DFT results

We ran HSE06 on ordered Si0.2Ge0.8 (R-3m, rhombohedral) (-1% biaxial strain parallel to (11-20)) and found that its computed band gap is 0.9 eV. Measurements on unstrained Si0.2Ge0.8 (alloy, Fd-3m) find a band gap of 0.86 eV (single crystal).

When TaCu3 (Pmmn, orthorhombic) is calculated with WC, the computed band gap is 0.0 eV.

We ran HSEsol on Rh7Ag (Fm-3m, cubic) ((001)-plane biaxial strain: +2.4%, cell clamped out of plane) and found that its computed band gap is 0.0 eV.

We ran r²SCAN on NbCo4Ge6 (I-42m, tetragonal) and found that its computed band gap is 0.0 eV.

When Zr2MoGe2 (P4/mbm, tetragonal) (same cell size and shape as Ti2MoGe2) is calculated with HSE06, the computed band gap is 0.0 eV.

We ran LDA on LaYRh2In4 (C2/m, monoclinic) (under an applied pressure of 4.5 GPa) and found that its computed band gap is 0.0 eV.

When γ-MnO2 (C2/m) is calculated with HSE06 (remark: not the ground state), the computed band gap is 2.4 eV. Experiment gives MnO2 (β) a band gap of 0.26 eV (thermal gap from intrinsic conduction, intrinsic conductivity vs temperature).

We ran LDA on Na2RbAsF6 (Fm-3m) and found that its computed band gap is 2.2 eV.

We ran r²SCAN on TiVN2 (C2/m, monoclinic) (uniaxial strain ∥ [001]: -0.75%) and found that its computed band gap is 0.0 eV.

We ran N12 on Ta5Ga6 (Cmmm, orthorhombic) and found that its computed band gap is 0.0 eV.

When SrCa3Cu4 (P3m1) is calculated with HISS, the computed band gap is 0.0 eV.

When vanadium tribromide (C2/m, monoclinic) (spin-restricted) is calculated with HSE06+D3(BJ) (remark: doubtful), the computed band gap is 1.0 eV.

When Ni5Sn (R32, rhombohedral) (spin-restricted) is calculated with HSE06, the computed band gap is 0.0 eV.

When SnGe3Si10 (R3m, rhombohedral) (+2% biaxial strain parallel to (0001)) is calculated with GFN1-xTB (tight binding) (remark: doubtful: the gap is so narrow that the bands may be crossed or inverted), the computed band gap is 0.1 eV.

When KTlZn2P2 (P-3m1, trigonal) is calculated with HSE06, the computed band gap is 1.1 eV.

When Fe2Co2Pd4As3P (Fmm2, orthorhombic) (+3.6% [010]/[001] shear strain) is calculated with optB88-vdW, the computed band gap is 0.0 eV.

We ran HSE06 on Ti3RuZn2 (P4/mmm) and found that its computed band gap is 0.0 eV.

When CuFeBr2I2 (P1, triclinic) (-2% biaxial strain parallel to (010)) is calculated with HSE06, the computed band gap is 2.0 eV.

When C14H8Fe2N6O4S4 (P-1, triclinic) (under an applied pressure of 6 GPa) is calculated with DD-RSH-CAM, the computed band gap is 3.6 eV.

When ordered HgSe0.75S0.25 (Pm, monoclinic) is calculated with HSE06+D3(BJ), the computed band gap is 1.8 eV.

When CaBeAsH (P3m1, trigonal) is calculated with HSEsol, the computed band gap is 1.8 eV.

We ran HISS on ScPtCo2 (P4/mmm, tetragonal) (uudd state) and found that its computed band gap is 0.0 eV.

We ran PBEsol on HfZrTi2N4 (R3m, rhombohedral) (under an applied pressure of 6 GPa) and found that its computed band gap is 0.0 eV.

We ran HSE06 on AlGa4NP4 (P1) (-1.6% biaxial strain in the (001) plane) and found that its computed band gap is 2.2 eV.